Computed values

binary-encounter-Bethe (BEB) theory on Hartree-Fock orbitals with an ωB97M-V threshold predicts that gaseous MgCl(OH) (name: chloro(hydroxo)magnesium) (remark: not checked against measurements) has a peak total electron-impact ionization cross section of 7.75 Å² and an electron energy at the peak of the ionization cross section of 69 eV. r2SCAN predicts that a Ga atom (bonded to 4 O; 3.26 Å from the defect) at an O vacancy holding one H (charge +1; as H on metal; the missing O was bonded to 2 In and 1 Ga; nearest metals Ga at 1.9 Å, In at 2.4 Å, In at 2.9 Å, Zn at 3.3 Å and Zn at 4.0 Å) in amorphous InGaZnO4 of low density (4.75 g/cm³) (remark: not checked against measurements; a learned potential made the glass; without the cell's charged background, about 0.2 eV higher per unit of positive charge; with the core hole its sign may differ) has an initial-state Ga 1s binding-energy shift (relative to its element's mean in the defect-free film) of 0.40 eV and an initial-state Ga 1s binding-energy shift (relative to the same atom without the defect) of 0.03 eV. HSE06+rVV10 on r²SCAN+rVV10 geometries predicts that one Al atom on free-standing graphene with a divacancy whose 4 rim atoms are replaced by O (remark: the same calculation in r2SCAN+rVV10 missed its lab check) has a binding energy (at its deepest site, against the free atom, positive if bound) of 1.66 eV, an energy relative to the free atom (at the transition state for passing through) of -0.11 eV, an energy relative to an adatom on the pristine sheet (at its deepest site) of -0.53 eV and an energy relative to an adatom on the pristine sheet (at the transition state for passing through) of 1.03 eV. r²SCAN+rVV10//rev-vdW-DF2 predicts that an adlayer of OH on Si-terminated IrSi(011) (axes b < a < c) (1.57 nm² cell) (remark: not checked against measurements) has a mean formation energy per adsorbate (0.6 per nm², against H2O(g) and H2(g)) of -1.44 eV, a mean formation energy per adsorbate (2.5 per nm², against H2O(g) and H2(g)) of -1.44 eV, a mean formation energy per adsorbate (5.1 per nm², against H2O(g) and H2(g)) of -1.45 eV and a mean formation energy per adsorbate (5.7 per nm², against H2O(g) and H2(g)) of -1.31 eV. r2SCAN predicts that the point defect P_Sc in cubic Sc2O3 (Ia-3, #206) (on the 8a site with 6 O neighbours at a mean 2.12 Å) has a distance from the P atom to its nearest neighbour, O (charge +2) of 1.76 Å, a displacement of the P atom from the lattice site (charge +2) of 0.00 Å, a distance from the P atom to its nearest neighbour, O (charge 0) of 1.68 Å and a displacement of the P atom from the lattice site (charge 0) of 0.43 Å. PBE0-D3(BJ) gives the gas-phase reaction Ca(NMe2)2 → Ca(NMe2) + NMe2 a Ca-N distance to the leaving ligand in the reactant of 2.145 Å, a total Wiberg-Mayer bond order to the leaving ligand of 0.36, a relaxed force constant of the bond that breaks of 180 N/m, a Bader charge on the leaving ligand in the reactant of -0.77 e and an electronic dissociation energy to unrelaxed fragments of 257 kJ/mol. r2SCAN gives an extra Cu atom in amorphous SrTiO3 (charge +2, Fermi level at mid-gap, mean over cells' lowest sites) (remark: not checked against measurements; a learned potential made the glass) a solution energy (against bulk Cu) of 0.71 eV and a solution energy (against a free Cu atom) of -3.19 eV. r²SCAN+rVV10 gives a single Ti adatom on bare TiN(111), ending in Ti (unreacted with the surface) (remark: this method missed its lab check; the slab's magnetism may be an artefact) a binding energy against the free atom (positive if bound) of 4.42 eV.